Q: What does r²SCAN+rVV10 give for MgP2O6 in C2/c?
A: The V/N is 11.6 Å³/atom.